Simulation summary

Q: What does r2SCAN meta-GGA give for N trapped at a vacancy of Nb in cubic niobium carbide [#225] (N adjacent to 5 Nb, host C shifted off the regular sites, incl. vacancy formation, μ_N from N2(g), μ_Nb from pure Nb) (remark: not checked against measurements; the defect's cell may have distorted, which slightly raises its energy)?
A: The dissolution energy neglecting zero-point vibrations is 4.53 eV and the E_sol (with ZPE) is 4.53 eV.

Task: estimate the RPBE on r2SCAN geometries result for a vanadium interstitial in hexagonal AlTi2C [#194] (remark: not checked against measurements).
Answer: dissolution energy of V, referenced to bulk V 2.11 eV